Calculated properties

Calculations on monoclinic C$_{6}$H$_{9}$N$_{3}$S$_{2}$ [P2$_{1}$] (+1.2% isotropic strain within the (001) plane) with rVV10 yield a computed min. direct gap of 1.737 eV. Calculations on PbCd4Te5 [R3m] with GW (G₀W₀@PBEsol) yield a computed min. direct gap of 1.414 eV. With evGW0@r²SCAN, we obtain for CuAuAl2Se4 [I-4] (at 2 GPa) a computed min. direct gap of 1.727 eV. Calculations on ZnSiN2 [R3m] (on the lattice of ZnGeN2) with PBEsol yield a computed min. direct gap of 0.254 eV.